Computed values

rhombohedral As (at 2 GPa, started as C2/m) was studied in PBE+rVV10L (remark: doubtful: it includes the strain energy of another functional's geometry), where its enthalpy relative to the Cmce structure equals -49.12 meV/atom.